Computed values

The (11-20) surface of AlB2P3 [P3m1] (6.8 Å film) was studied in RPBE, where its electron affinity equals 4.43 eV. The (010) surface of SnGe [Imm2] (7.2 Å film, hydrogen-capped) was studied in DFT-LDA, where its electron affinity equals 3.95 eV. Within GGA-PBE, a 2D form of ScSbSe<sub>2</sub>Te [R3m] (2-layer) (remark: doubtful) is found to have an electron affinity of 3.95 eV. The (001) surface of galena (PbS) (11.8 Å thick) was studied in LAK, where its electron affinity equals 2.58 eV. In the lab, PbS (Fm-3m) shows an electron affinity of 4.6 eV (300 K). A 2D form of Sb<sub>2</sub>S<sub>3</sub> [C2/m] (3-layer) was studied in PBE+D3(BJ), where its electron affinity equals 4.86 eV. Within GGA-PBE, a 2D form of Tl<sub>2</sub>HF (remark: doubtful) is found to have an electron affinity of 3.13 eV. The (001) surface of rutile HfO<sub>2</sub> (14.6 Å thick) was studied in GGA-PBE, where its electron affinity equals 2.02 eV. As measured, HfO2 (phase not stated) has an electron affinity of 2.5 eV. A 2D form of ordered ScSbSe<sub>0.5</sub>STe<sub>1.5</sub> was studied in GGA-PBEsol (remark: doubtful), where its electron affinity equals 4.68 eV.